{"compound": "monoclinic zirconia", "system": "Ge(Zr)-Sc(Zr), charge 0, spin 1/2, about C1 symmetry, nucleus: Zr with 7 O at 2.04 to 2.33 Å, 2.17 Å from the atom with the most spin", "method": "r²SCAN on HSE06 geometries", "remark": "a lower, rearranged state exists", "quadrupole interaction constant eQV_zz/h for zirconium-91 [MHz]": -36.0, "Voronoi spin population of the atom [electrons]": -0.016}
{"compound": "HZO (HfZrO₄)", "space_group": "Pc", "system": "C(O)-Ti(Hf), polar orthorhombic phase, Hf and Zr in alternate (001) planes, charge +1, spin 1/2, on the O site with 2 Hf and 1 Zr at a mean 2.11 Å, about C1 symmetry, nucleus: Zr with 6 O at 2.03 to 2.28 Å and 1 C at 2.59 Å, 2.59 Å from the atom with the most spin", "method": "hybrid DFT (HSE06)", "remark": "not checked against measurements; this charge is never the stable one", "quadrupole interaction constant eQV_zz/h for zirconium-91 [MHz]": -52.7, "asymmetry of the EFG tensor": 0.35}
{"compound": "zircon (ZrSiO₄)", "system": "V(Si), charge 0, spin 1, about C1 symmetry, nucleus: Zr with 8 O at 1.97 to 2.37 Å, 4.27 Å from the atom with the most spin", "method": "hybrid DFT (HSE06)", "remark": "a lower, rearranged state exists; the state is in doubt", "quadrupole interaction constant eQV_zz/h for zirconium-91 [MHz]": -44.6, "asymmetry of the EFG tensor": 0.42, "Voronoi spin population of the atom [electrons]": 0.002, "l = 0 projected spin population in the atom's PAW sphere [electrons]": 0.001, "atomic p spin population ρp (PAW sphere) [electrons]": 0.001, "d contribution to the site's PAW-sphere spin magnetisation [electrons]": 0.002}